AgSbBr4 (P2/m), at 1 GPa
functional: PET-OMAD-S (machine-learned potential)
volume: 29.1 Å3/atom

InGaAlSb3 (Imm2), +2% biaxial strain in the (100) plane
functional: DFT (PBE)
volume: 33.1 Å3/atom